Relaxed structures from a DFT study of N on O's site in Y2O3 (Ia-3)

They can include metastable forms, forms that only their symmetry keeps from distorting, and reference structures, such as a clean host or a free molecule. Many lattices were held, and may come from another functional. Learned potentials proposed many of the starting structures, and made any amorphous part.

A supercell with the defect (1 N, 47 O and 32 Y atoms, charge +2, net moment 1 μB), relaxed in r2SCAN:
80
Lattice="0 10.6089 0 0 0 -10.6089 -10.6089 0 0" pbc="T T T"
Y -5.326 0.018 -10.608
Y -0.07 0.059 -10.524
Y -10.55 5.257 -10.512
Y -2.71 7.68 -10.501
Y -7.885 8.223 -10.511
O -6.808 1.369 -9.562
O -3.801 3.932 -9.556
O -9.069 6.646 -9.502
O -1.532 9.271 -9.506
O -1.057 1.516 -9.236
O -9.549 3.793 -9.23
O -4.271 6.812 -9.218
O -6.339 9.096 -9.221
O -9.228 9.557 -9.17
O -3.935 1.05 -9.134
O -6.671 4.253 -9.133
O -1.39 6.339 -9.12
Y -5.305 2.65 -8.298
Y -0.001 7.953 -8.295
Y -7.621 0.001 -7.956
Y -2.342 0.016 -7.931
Y -8.262 5.29 -7.93
Y -2.997 5.298 -7.943
Y -0.001 2.654 -7.612
Y -5.305 7.956 -7.59
O -9.236 1.047 -6.817
O -1.376 4.252 -6.808
O -6.673 6.35 -6.784
O -3.933 9.565 -6.789
O -6.349 1.49 -6.689
O -4.267 3.805 -6.679
O -9.568 6.807 -6.661
O -1.035 9.111 -6.662
O -1.489 1.382 -6.356
O -9.118 3.922 -6.358
O -3.807 6.68 -6.337
O -6.805 9.236 -6.345
Y -5.297 0.005 -5.318
Y -0.005 0.044 -5.329
Y -7.943 2.336 -5.338
Y -2.662 2.969 -5.331
Y -10.6 5.264 -5.332
Y -5.311 5.301 -5.311
Y -7.92 7.605 -5.309
Y -2.687 8.313 -5.315
O -3.81 1.375 -4.26
O -6.799 3.93 -4.261
O -1.524 6.657 -4.221
O -9.073 9.267 -4.204
O -9.542 1.533 -3.943
O -1.062 3.78 -3.94
O -6.334 6.789 -3.91
O -4.274 9.125 -3.913
O -6.665 1.064 -3.821
O -3.936 4.247 -3.813
O -9.222 6.323 -3.848
O -1.387 9.596 -3.847
Y -0.003 7.957 -3.273
Y -5.301 2.655 -2.999
Y -8.215 0.097 -2.737
Y -2.38 5.223 -2.735
Y -3.002 0.008 -2.65
Y -7.61 5.294 -2.65
Y 0.001 2.657 -2.316
Y -5.3 7.955 -2.298
O -1.38 1.067 -1.48
O -9.23 4.241 -1.473
O -3.786 6.397 -1.467
O -6.819 9.513 -1.474
O -4.272 1.501 -1.379
O -6.339 3.801 -1.379
O -9.121 1.271 -1.056
O -1.492 4.038 -1.054
N -0.424 7.469 -1.062
O -10.104 8.506 -1.12
O -6.752 6.661 -1.03
O -3.85 9.248 -1.024
Y -2.677 2.337 -0.007
Y -7.935 2.971 -0.005
Y -5.277 5.282 0

A supercell with the defect (1 N, 47 O and 32 Y atoms, charge +2, net moment 1 μB), relaxed in HSE06:
80
Lattice="0 10.6089 0 0 0 -10.6089 -10.6089 0 0" pbc="T T T"
Y -5.326 0.02 -10.606
Y -5.277 5.282 -10.606
Y -0.074 0.064 -10.519
Y -10.547 5.256 -10.509
Y -2.713 7.68 -10.499
Y -7.88 8.225 -10.507
O -6.804 1.371 -9.559
O -3.805 3.931 -9.555
O -9.068 6.646 -9.5
O -1.532 9.272 -9.506
O -1.058 1.514 -9.235
O -9.548 3.795 -9.229
O -4.269 6.811 -9.217
O -6.34 9.099 -9.22
O -9.227 9.556 -9.175
O -3.935 1.051 -9.134
O -6.671 4.253 -9.133
O -1.389 6.344 -9.123
Y -5.305 2.651 -8.299
Y 0 7.953 -8.297
Y -7.618 0.003 -7.955
Y -2.34 0.015 -7.929
Y -8.265 5.292 -7.929
Y -2.998 5.298 -7.943
Y 0 2.654 -7.608
Y -5.305 7.956 -7.586
O -9.235 1.049 -6.814
O -1.377 4.25 -6.806
O -6.675 6.351 -6.78
O -3.932 9.564 -6.785
O -6.352 1.49 -6.687
O -4.262 3.807 -6.679
O -9.566 6.804 -6.663
O -1.038 9.115 -6.665
O -1.486 1.381 -6.358
O -9.121 3.923 -6.359
O -3.812 6.68 -6.34
O -6.801 9.235 -6.346
Y -5.298 0.005 -5.317
Y -0.006 0.044 -5.33
Y -7.944 2.337 -5.338
Y -2.662 2.969 -5.332
Y -10.6 5.263 -5.334
Y -5.311 5.301 -5.311
Y -7.92 7.602 -5.31
Y -2.688 8.316 -5.316
O -3.814 1.375 -4.258
O -6.795 3.93 -4.258
O -1.522 6.655 -4.219
O -9.076 9.268 -4.2
O -9.54 1.532 -3.943
O -1.064 3.78 -3.941
O -9.22 6.325 -3.856
O -6.336 6.787 -3.91
O -4.272 9.127 -3.913
O -1.388 9.591 -3.855
O -6.667 1.067 -3.822
O -3.936 4.244 -3.816
Y -0.005 7.954 -3.278
Y -5.302 2.655 -3.001
Y -3.005 0.007 -2.651
Y -8.216 0.105 -2.741
Y -2.38 5.215 -2.74
Y -7.606 5.295 -2.65
Y 0.001 2.658 -2.311
Y -5.3 7.955 -2.296
O -1.382 1.067 -1.474
O -9.228 4.241 -1.468
O -3.777 6.396 -1.466
O -6.828 9.515 -1.47
O -4.269 1.499 -1.379
O -6.34 3.805 -1.379
O -9.128 1.274 -1.06
O -1.485 4.033 -1.058
N -0.42 7.467 -1.077
O -10.112 8.487 -1.125
O -6.743 6.663 -1.03
O -3.859 9.247 -1.027
Y -2.678 2.333 -0.005
Y -7.934 2.977 -0.002

A supercell with the defect (1 N, 47 O and 32 Y atoms, charge +2, net moment 1 μB), relaxed in PBEsol:
80
Lattice="0 10.6089 0 0 0 -10.6089 -10.6089 0 0" pbc="T T T"
Y -5.322 0.02 -10.607
Y -0.074 0.065 -10.52
Y -10.55 5.261 -10.517
Y -2.707 7.675 -10.501
Y -7.875 8.23 -10.502
O -6.799 1.371 -9.558
O -3.81 3.93 -9.555
O -9.076 6.652 -9.501
O -1.524 9.27 -9.501
O -1.058 1.51 -9.233
O -9.548 3.804 -9.23
O -4.268 6.806 -9.216
O -6.338 9.101 -9.218
O -9.223 9.557 -9.175
O -3.931 1.053 -9.139
O -6.675 4.251 -9.139
O -1.391 6.341 -9.119
Y -5.305 2.651 -8.304
Y -0.001 7.953 -8.301
Y -7.614 0.004 -7.954
Y -2.334 0.015 -7.929
Y -8.27 5.293 -7.932
Y -3.002 5.298 -7.943
Y 0 2.655 -7.606
Y -5.303 7.955 -7.582
O -9.231 1.05 -6.81
O -1.379 4.246 -6.802
O -6.676 6.352 -6.778
O -3.93 9.563 -6.783
O -6.352 1.486 -6.69
O -4.263 3.81 -6.68
O -9.564 6.8 -6.665
O -1.037 9.121 -6.666
O -1.479 1.383 -6.358
O -9.125 3.921 -6.363
O -3.815 6.682 -6.341
O -6.796 9.234 -6.347
Y -5.296 0.005 -5.319
Y -0.004 0.042 -5.327
Y -7.944 2.334 -5.339
Y -2.66 2.973 -5.332
Y -10.6 5.264 -5.335
Y -5.311 5.301 -5.312
Y -7.921 7.6 -5.308
Y -2.685 8.319 -5.315
O -3.818 1.376 -4.258
O -6.789 3.929 -4.258
O -1.519 6.654 -4.225
O -9.077 9.267 -4.195
O -9.537 1.529 -3.943
O -1.064 3.785 -3.94
O -9.218 6.323 -3.858
O -6.337 6.784 -3.91
O -4.271 9.13 -3.913
O -1.389 9.59 -3.855
O -6.667 1.071 -3.828
O -3.93 4.244 -3.82
Y -0.007 7.948 -3.27
Y -5.299 2.656 -3.005
Y -3.007 0.007 -2.652
Y -8.213 0.105 -2.742
Y -2.376 5.222 -2.739
Y -7.603 5.293 -2.651
Y 0.001 2.658 -2.31
Y -5.3 7.955 -2.293
O -1.383 1.071 -1.472
O -9.225 4.234 -1.468
O -3.789 6.398 -1.464
O -6.82 9.512 -1.466
O -4.268 1.495 -1.381
O -6.34 3.808 -1.381
O -9.127 1.273 -1.061
O -1.486 4.034 -1.06
N -0.443 7.446 -1.069
O -10.147 8.488 -1.107
O -6.748 6.663 -1.031
O -3.855 9.247 -1.028
Y -2.678 2.332 -0.007
Y -7.934 2.979 -0.005
Y -5.278 5.282 0

A supercell with the defect (1 N, 47 O and 32 Y atoms, charge +2, net moment 1 μB), relaxed in RPBE:
80
Lattice="0 10.6089 0 0 0 -10.6089 -10.6089 0 0" pbc="T T T"
Y -0.072 0.065 -10.521
Y -10.552 5.258 -10.516
Y -2.706 7.678 -10.505
Y -7.879 8.225 -10.508
O -6.812 1.366 -9.564
O -3.796 3.935 -9.561
O -9.063 6.645 -9.504
O -1.538 9.275 -9.506
O -1.053 1.526 -9.24
O -9.553 3.786 -9.235
O -4.276 6.817 -9.222
O -6.332 9.09 -9.224
O -9.228 9.563 -9.165
O -3.936 1.047 -9.128
O -6.669 4.258 -9.128
O -1.385 6.337 -9.111
Y -5.305 2.651 -8.298
Y 0 7.954 -8.293
Y -7.62 0.002 -7.955
Y -2.342 0.018 -7.929
Y -8.262 5.29 -7.931
Y -2.996 5.299 -7.943
Y 0 2.654 -7.61
Y -5.304 7.955 -7.589
O -9.237 1.041 -6.822
O -1.374 4.255 -6.814
O -6.671 6.346 -6.79
O -3.935 9.57 -6.795
O -6.346 1.498 -6.685
O -4.269 3.798 -6.674
O -9.571 6.814 -6.657
O -1.029 9.107 -6.658
O -1.492 1.38 -6.351
O -9.112 3.924 -6.356
O -3.802 6.678 -6.334
O -6.811 9.238 -6.341
Y -5.297 0.006 -5.317
Y -0.004 0.043 -5.327
Y -7.943 2.337 -5.336
Y -2.661 2.971 -5.329
Y -10.6 5.263 -5.334
Y -5.31 5.302 -5.31
Y -7.92 7.605 -5.308
Y -2.687 8.315 -5.315
O -3.805 1.373 -4.264
O -6.801 3.932 -4.264
O -1.53 6.655 -4.231
O -9.067 9.266 -4.201
O -9.545 1.539 -3.944
O -1.056 3.776 -3.942
O -6.329 6.796 -3.913
O -4.28 9.119 -3.916
O -6.663 1.06 -3.811
O -3.935 4.255 -3.803
O -9.223 6.312 -3.843
O -1.385 9.602 -3.841
Y -0.007 7.95 -3.277
Y -5.299 2.656 -2.998
Y -3.001 0.007 -2.65
Y -8.216 0.095 -2.734
Y -2.374 5.23 -2.732
Y -7.61 5.293 -2.65
Y 0.001 2.658 -2.317
Y -5.3 7.955 -2.298
O -1.377 1.064 -1.487
O -9.232 4.242 -1.48
O -3.789 6.398 -1.474
O -6.819 9.512 -1.477
O -4.274 1.508 -1.376
O -6.335 3.795 -1.376
N -0.447 7.445 -1.083
O -10.127 8.491 -1.119
O -9.115 1.264 -1.049
O -1.498 4.043 -1.048
O -6.761 6.657 -1.025
O -3.842 9.252 -1.022
Y -5.323 0.02 0
Y -2.677 2.34 -0.009
Y -7.936 2.97 -0.006
Y -5.277 5.282 -0.002
